At the HSE06 ΔSCF on r²SCAN+rVV10 geometries level, a surface Ge atom (bonded to 3 Ge, and to O of the adsorbate; 0.6 Å below the adsorbate-free surface's top heavy atom) beside intact adsorbed SiMe3(OMe) on bare Ge(100), with buckled dimers (p(2×2)) (coverage 0.78 per nm²) (remark: its lab check passed, but had no case like this; a 3p hole stands in for the 3d one) shows a core-level Ge 3d5/2 binding energy (from the vacuum level of the adsorbate-free surface, calibrated to one measured line) of 34.40 eV and a core-level Ge 3d5/2 binding-energy shift (relative to the substrate's own line) of 0.58 eV.
According to DD-PBE0 on HSE06 geometries, the vacancy–F complex (Vac_Y–F_O) in cubic yttrium(III) oxide (No. 206) (charge -1, spin 1/2, on the Y site with 6 O at a mean 2.28 Å, about C1 symmetry, nucleus: O with 4 Y at 2.26 to 2.32 Å, 2.79 Å from the atom with the most spin) (remark: this charge is never the stable one) has an isotropic ¹⁷O hyperfine coupling a of -6.39 MHz, an axial ¹⁷O hyperfine coupling b (A∥ = a + 2b) of -6.98 MHz, a quadrupole coupling eQVzz/h of ¹⁷O of -1.25 MHz and a net spin on the atom (in its Voronoi cell) of 0.038 electrons.
According to r²SCAN, an In atom (bonded to 5 O at 2.08 to 2.31 Å) in amorphous In-Ga-Zn oxide (In:Ga:Zn = 3:2:1) (defect-free, quenched sample 7) (remark: such values missed their lab check, which had only other elements; a learned potential made the glass; the sign means little, as η is near 1) has a quadrupole coupling C_Q of ¹¹⁵In of 254 MHz and a field-gradient asymmetry η of 0.94.
At the ωB97X-D3(BJ) level, the pre-reaction complex of the gas-phase ligand exchange NbH3F2 + BH3 → NbH4F + BH2F (spin-zero state) shows a Nb-F distance (bond that the reaction breaks) of 1.86 Å, a Nb-F Mayer bond order (bond that the reaction breaks) of 0.94, a B-H distance (bond that the reaction breaks) of 2.71 Å, a B-H Mayer bond order (bond that the reaction breaks) of 0.00, a Nb-H distance (bond that the reaction forms) of 1.73 Å and a Nb-H Mayer bond order (bond that the reaction forms) of 0.99.